When the reaction CH3O3S* → CH3O2S* + O* at a full inhibitor layer of methanesulfonic acid (bound by MeSO3H → CH3SO3* + ½ H2; 5.7 per nm²) on clean Ru(0001) (1.57 nm² surface unit cell) is calculated with r2SCAN+rVV10 (remark: this method missed its lab check on layers' densities and losses; the products may lie far above their lowest places), the ΔE_rxn (adsorbed products) is 1.64 eV.